With r2SCAN, we obtain for Ba2Pd4InSn [P-3m1] a B_0 of 56 GPa.
With r2SCAN, we obtain for BaNiSn2 [R-3m] a B_0 of 56 GPa.
With r2SCAN+rVV10, we obtain for CsLaZnTe3 [#63] a B_0 of 20 GPa.
Calculations on PbTe2 [#205] with r2SCAN+rVV10 yield a B_0 of 35 GPa.
Calculations on copper(II) tantalate [#71] with r2SCAN yield a B_0 of 204 GPa.
Calculations on LuTiO3 perovskite with r2SCAN+U yield a B_0 of 189 GPa.
With r2SCAN, we obtain for clathrate-I Na4Si23 a B_0 of 84 GPa.
Calculations on Mg6AuSn [#123] with r2SCAN yield a B_0 of 55 GPa.
With r2SCAN, we obtain for monoclinic Rb2KYF6 a B_0 of 34 GPa.
With r2SCAN+rVV10, we obtain for InSn2Se3 [#71] a B_0 of 57 GPa.
Calculations on strontium tetrafluoroborate [#12] with r2SCAN yield a B_0 of 50 GPa.
With r2SCAN, we obtain for HfTi7N8 [Fm-3m] a B_0 of 291 GPa.
With r2SCAN, we obtain for Pt5Zn4Al [#123] a B_0 of 197 GPa.
With r2SCAN+rVV10, we obtain for Cu2InGaTe4 [#121] a B_0 of 55 GPa.
With r2SCAN+rVV10, we obtain for α-palladium chloride a B_0 of 23 GPa.
Calculations on Nd3TaO7 [Cmcm] with r2SCAN yield a B_0 of 141 GPa.
Calculations on La3CuAl3Sn2 [#189] with r2SCAN yield a B_0 of 65 GPa.
Calculations on Sr4Pd4O11 [#6] with r2SCAN yield a B_0 of 135 GPa.
With r2SCAN, we obtain for Y6CSe3S2 [#12] a B_0 of 90 GPa.
With r2SCAN+rVV10, we obtain for CaLaAgTe3 [#11] a B_0 of 41 GPa.
Calculations on SrMg2Zn4 [#139] with r2SCAN yield a B_0 of 50 GPa.
With r2SCAN, we obtain for V2Cr4Al3C3 [#15] a B_0 of 157 GPa.
With r2SCAN, we obtain for Y3CBi [#65] a B_0 of 71 GPa.
Calculations on Sr3Rh2 [#65] with r2SCAN yield a B_0 of 34 GPa.